DFT results

We ran hybrid DFT (HSE06) on Cs2GeF2Br4 (I4/mmm) and found that its density is 3.782 g/cm³, its mean distance to the nearest neighbour is 2.541 Å, its lattice constant a is 7.607 Å, its lattice constant c is 10.56 Å and its mean distance from Br to its nearest neighbour is 2.483 Å.
When Zr3TiGe2 (Fmm2) is calculated with DFT (r2SCAN), the density is 6.759 g/cm³, the mean distance to the nearest neighbour is 2.760 Å, the lattice constant a is 5.335 Å, the lattice constant b is 9.190 Å, the lattice constant c is 9.357 Å and the mean distance from Zr to its 15 nearest neighbours is 3.199 Å.
When Ni3Fe (Fmmm) is calculated with DFT (r2SCAN), the density is 8.883 g/cm³, the mean distance to the nearest neighbour is 2.472 Å and the mean distance from Fe to its 12 nearest neighbours is 2.484 Å.
When CuZn3S4 (P-43m) is calculated with DFT-PBEsol, the density is 4.322 g/cm³, the mean distance to the nearest neighbour is 2.276 Å, the lattice constant a is 5.302 Å, the mean distance from Zn to its 4 nearest neighbours is 2.310 Å and the mean distance from Cu to its 4 nearest neighbours is 2.255 Å.
We ran DFT-PBEsol on Be3ZnCd2Se3Te3 (P31m) and found that its density is 5.398 g/cm³, its mean distance to the nearest neighbour is 2.364 Å, its lattice constant a is 7.036 Å, its lattice constant c is 6.723 Å, its mean distance from Cd to its 4 nearest neighbours is 2.652 Å and its mean distance from Zn to its 4 nearest neighbours is 2.476 Å.
We ran DFT (r2SCAN) on Cd4Ca3 (Immm) and found that its density is 4.819 g/cm³, its mean distance to the nearest neighbour is 3.048 Å, its lattice constant a is 3.805 Å, its lattice constant b is 4.963 Å, its lattice constant c is 20.80 Å and its mean distance from Cd to its 2 nearest neighbours is 2.891 Å.
When ordered Sr0.5Ca0.5Au2Al (C2/m) is calculated with DFT (r2SCAN), the density is 8.950 g/cm³, the mean distance to the nearest neighbour is 2.778 Å, the lattice constant a is 22.22 Å, the lattice constant b is 4.461 Å, the lattice constant c is 7.738 Å and the β of the conventional cell is 110.3 °.
We ran DFT-PBEsol on ZnSr2Sb2 (Cmc2_1) and found that its density is 5.159 g/cm³, its mean distance to the nearest neighbour is 2.960 Å, its lattice constant a is 4.628 Å, its lattice constant b is 17.28 Å, its lattice constant c is 7.795 Å and its mean distance from Zn to its 4 nearest neighbours is 2.798 Å.
We ran DFT (r2SCAN) on NiLaBaO4 (Cmcm) and found that its density is 6.922 g/cm³, its mean distance to the nearest neighbour is 2.120 Å, its lattice constant a is 5.516 Å, its lattice constant b is 12.55 Å, its lattice constant c is 5.532 Å and its mean distance from Ba to its 9 nearest neighbours is 2.715 Å.
When NiCo4Rh2Ir (I4/mmm) is calculated with DFT (r2SCAN), the density is 11.60 g/cm³, the mean distance to the nearest neighbour is 2.579 Å, the lattice constant a is 5.273 Å, the lattice constant c is 7.131 Å, the mean distance from Ni to its 12 nearest neighbours is 2.598 Å and the mean distance from Co to its 12 nearest neighbours is 2.598 Å.
We ran DFT (r2SCAN) on Sr2Cu3S2O3 (Imm2) and found that its density is 5.080 g/cm³, its mean distance to the nearest neighbour is 2.189 Å, its lattice constant a is 3.745 Å, its lattice constant b is 4.342 Å, its lattice constant c is 19.22 Å and its mean distance from O to its 2 nearest neighbours is 2.045 Å.
When Hg2CdSnS4 (I-4) is calculated with hybrid DFT (HSE06), the density is 5.687 g/cm³, the mean distance to the nearest neighbour is 2.597 Å, the lattice constant a is 6.053 Å, the lattice constant c is 12.12 Å, the mean distance from Hg to its 4 nearest neighbours is 2.579 Å and the mean distance from Cd to its 4 nearest neighbours is 2.568 Å.
We ran DFT (r2SCAN) on SnCSi8 (Cm) and found that its density is 3.126 g/cm³, its mean distance to the nearest neighbour is 2.205 Å, its lattice constant a is 19.77 Å, its lattice constant b is 3.741 Å, its lattice constant c is 5.296 Å and its β of the conventional cell is 105.4 °.
We ran DFT (r2SCAN) on Nb2As3 (C2/m) and found that its density is 7.019 g/cm³, its mean distance to the nearest neighbour is 2.570 Å, its lattice constant a is 13.91 Å, its lattice constant b is 3.376 Å, its lattice constant c is 10.08 Å and its β of the conventional cell is 124.8 °.
When Rb2Hg4ScAlTe8 (P222) is calculated with hybrid DFT (HSE06), the density is 5.369 g/cm³, the mean distance to the nearest neighbour is 2.821 Å, the lattice constant a is 7.248 Å, the lattice constant b is 9.083 Å, the lattice constant c is 9.707 Å and the mean distance from Sc to its 4 nearest neighbours is 2.801 Å.
We ran DFT (r2SCAN) on Al4SnGeTe2 (I-4) and found that its density is 4.041 g/cm³, its mean distance to the nearest neighbour is 2.557 Å, its lattice constant a is 6.098 Å, its lattice constant c is 12.25 Å, its mean distance from Ge to its 4 nearest neighbours is 2.463 Å and its mean distance from Sn to its 4 nearest neighbours is 2.623 Å.